Computed values

crystal, symmetry, case, theory, remark, result
zinc-blende GaAs, F-43m, "Cr on Ga's site, charge -1, spin 2, about Cs symmetry, nucleus: As with 3 Ga at 2.41 to 2.44 Å and 1 Cr at 2.48 Å, 2.48 Å from the atom with the most spin", PBEsol on HSE06 geometries, -, ⁷⁵As NQCC -64.7 MHz; net unpaired spin inside the atomic Voronoi polyhedron -0.042 electrons
"Si0.5Ge0.5(100)-(2×1), with one H on each dimer atom", -, "reaction Si-H* + SiH3(NiPr2) → Si-SiH3* + HNiPr2 (ligand exchange on a hydrogen-ended surface), 1.22 nm² cell", r²SCAN+rVV10, not checked against measurements; a higher saddle may lie on the way; one random arrangement of the alloy; the by-product is still bonded, reverse barrier from the adsorbed products 0.48 eV